Calculated properties

CdCr2Se4 (space group I41/amd) by DFT-LDA → maximum local spin moment 3.181 μ_B
(001) B20 NiSi surface (space group P213, No. 198), 11.2 Å thin film by r2SCAN+rVV10 → vacuum work function 4.84 eV; vs observed: NiSi (Pnma): work function = 4.82 eV
CdZn4Te5 (space group Cm) by SevenNet-l3i5 (machine-learned potential) → volume 30.9 Å3/atom
(110) B1 InN surface, 9.8 Å thin film by GGA-PBEsol → mean nearest-neighbour distance 2.246 Å, slab thickness between the outermost nuclei 8.150 Å, closest atom–atom distance 2.192 Å